Calculations on Gd2CoTiO6 (Fm-3m) with rev-vdW-DF2+U yield a net spin moment of 1.50 μB/atom.